orthorhombic Fe$_3$Ni$_3$Si$_2$ [Pmmm], (100)-plane biaxial strain: -1% by GGA-PBEsol => DOS near E$_F$ (about ±0.2 eV) 0.676 states/eV per atom, spin polarisation near the Fermi level -58.47 %, maximum spin magnetic moment on a single atom 2.058 μB
orthorhombic SnWO$_5$ [Pmc2$_1$], (100)-plane biaxial strain: -0.8% by GGA-PBE (remark: doubtful) => hole effective mass (harmonic mean over directions) 4.029 m_e